Simulation summary

fcc Ag Σ3 (55-7)/(-1-13) [1-10] asymmetric tilt grain boundary / r²SCAN (remark: not checked against measurements) / ideal brittle fracture energy of the perfect lattice on the GB planes 2.07 J/m2
near-interface Si dangling bond with three O neighbours in SiO2 on the polar 4H-SiC surfaces, 4.6 Å into the amorphous SiO2 from interface 1, the Si face, (0001), of 4H-SiC against SiO2, total charge 0, reaction: Si• + HF → Si-F + H / r²SCAN+rVV10 + transition-state theory with a kT/h prefactor (remark: one path at one site in one model; the released atom ends up bonded, not free; an end point may not be fully relaxed; more than one step, with one saddle converged; the reactants have a lower arrangement; not checked against measurements) / log10 of the ZPE-corrected forward rate constant in s⁻¹ at 125 °C 4.4 / log10 of the ZPE-corrected forward rate constant in s⁻¹ at 400 °C 8.1
Sn_Ti in γ-TiAl(110) (Al termination, site depth 4.2 Å), indices of the four-atom cell / RPBE on rescaled rev-vdW-DF2 geometries (remark: the same calculation in rev-vdW-DF2 missed its lab check on pure metals) / energy change on replacing one titanium atom with tin (source: solid α-tin, sink: solid titanium) 0.94 eV
NH2/NH-terminated amorphous Si3N4 (4.3 NH2/nm², 4.3 NH/nm²), bis(ethylcyclopentadienyl)ruthenium adsorbed on a full inhibitor layer of dichlorodimethylsilane (bound by SiMe2Cl2 + H* → SiC2H6Cl* + HCl; 2.6 per nm²), 1.16 nm² cell / optB88-vdW//r²SCAN+rVV10 (remark: not checked against measurements; one patch of a glass that a learned potential made; the slab has a lower form) / non-dissociative adsorption energy (negative if bound) -1.10 eV
TiN (space group Fm-3m), in tension along [110], other stresses relaxed / r²SCAN / minimum eigenvalue of the acoustic tensor at 10% tensile strain 111.6 GPa / minimum eigenvalue of the acoustic tensor at 12.5% tensile strain 82.1 GPa
surface reaction C2H5(ads) + O(ads) → C2H4(ads) + OH(ads) on Ru(0001) / r²SCAN+rVV10//rev-vdW-DF2 (remark: not checked against measurements) / reaction energy for separately adsorbed reactants and products 0.26 eV
aqueous cleavage of the Si-B bond of Si(OH)3-BH3⁻ (a cluster model of boron-doped silicon) by HF, 3 further explicit waters, etchant at 1 mol/L, direct path with no adduct / PBE0-D3(BJ)/SMD//B3LYP-D4 (remark: this method missed its lab check) / largest free energy barrier at 25 °C measured from the reactants or any preceding minimum 68.6 kJ/mol / base-10 logarithm of the per-bond Eyring rate in s⁻¹ at 25 °C and an etchant concentration of 1 mol L⁻¹ 0.8
alpha-quartz SiO2 (space group No. 154), complex formed by a B-on-Si substitution and a N-on-O substitution, charge -1, spin 1/2, about C1 symmetry, nucleus: Si with 3 O at 1.63 Å and 1 N at 1.69 Å, 1.69 Å from the atom with the most spin / HSE06 (remark: the isotropic part lacks core polarization) / ²⁹Si isotropic hyperfine coupling constant 45.4 MHz / ²⁹Si dipolar hyperfine coupling T (A∥ = a_iso + 2T) -2.12 MHz
otherwise bare Ge(001)-(2×1), reaction H* + H* → H2(g) (recombinative desorption) at neighbouring atoms of two dimers in one row (Ge-H and Sn-H), 2.56 nm² cell / r²SCAN+rVV10 (remark: this method missed its lab check on barriers) / Ea 1.23 eV / energy barrier of the reverse surface reaction, from adsorbed products 0.58 eV
BH2OC(CF3)(CHC(CF3)(O))(ads) → BHOC(CF3)(CHC(CF3)(O))(ads) + H(ads) on Ir(111) / RPBE//rev-vdW-DF2 (remark: the saddle has no imaginary mode on a rigid slab; the barrier may be too low, as DFT didn't follow the whole path; the barrier may be far too high, as the path may not begin at the reactant's lowest pose) / transition-state energy relative to the gas-phase reactant 0.66 eV
intact O2 molecule in the interstitial space of amorphous In–Ga–Zn oxide (In/Ga/Zn = 1/3/2), at a site beside a void where it rests at charge 0 as a triplet O2 molecule, with O bonded to no metal, and O bonded to no metal / DD-PBE0 (remark: a learned potential made the glass; not checked against measurements, and a related check on crystals missed; one site in one model) / U_eff -0.17 eV
Si2N2O (space group Cmc21), Al on Si's site next to a vacancy of N, charge -1, spin 1/2, about C1 symmetry, nucleus: O with 2 Si at 1.62 to 1.65 Å, 3.69 Å from the atom with the most spin / r²SCAN on HSE06 geometries (remark: in a test radical the isotropic part was over 25% off the all-electron value) / isotropic ¹⁷O HFCC -36.8 MHz / b(¹⁷O) in A∥ = a + 2b -3.00 MHz
ScAl3 (space group No. 221), In-on-Sc substitution / RPBE + defect scattering theory (remark: not checked against measurements) / Δρ0/c in the dilute limit 14.0 μΩ cm per at.%
amorphous Ga-Zn oxide (Ga:Zn = 5:1), Ga atom (with a share of the trapped electrons; neighbours O at 1.94, 2.00 and 2.02 Å; nearest metal Zn at 2.40 Å; 3.71 Å from the defect) at interstitial H (charge -1; as a hydroxyl; nearest metals Ga at 2.4 Å, Ga at 2.6 Å, Ga at 2.6 Å, Ga at 2.8 Å and Zn at 2.8 Å) / r²SCAN ΔSCF (remark: not checked against measurements; a learned potential made the glass; it may ionize in a larger cell; metals trap two of the electrons, and in HSE06 such forms are almost never as stable as charge +1; includes a lasting rearrangement of the glass; without the cell's charged background, about 0.2 eV higher per unit of positive charge) / gallium 2p core-level binding energy minus its mean value in the film without defects -1.01 eV
uncovered monoclinic HfO2 (001), etch step NF3(g) → F (on 2 Hf) + NF2 (on 1 Hf) (NF3 breaking its N-F bond), 1.06 nm² cell / r²SCAN+rVV10 (remark: the surface is metastable, as it has a lower form) / Bader charge of the reacting Hf atom at the transition state 2.69 e / Bader charge of the reacting O atom at the transition state -1.32 e / Bader charge of the reacting N atom at the transition state 0.87 e / Bader charge of the reacting F atom at the transition state -0.55 e
(Lu, Nb) co-doped monoclinic ZrO2 (P21/c) with 12.5% Lu and 12.5% Nb on the cation sites, stress-free, one quasi-random Zr24Lu4Nb4O64 cell / r²SCAN+rVV10 (remark: not checked against measurements) / shortest lattice parameter of the pseudocubic cell 5.120 Å / pseudocubic lattice parameter bpc, with apc ≤ bpc ≤ cpc 5.233 Å / largest of the three pseudocubic cell lengths 5.278 Å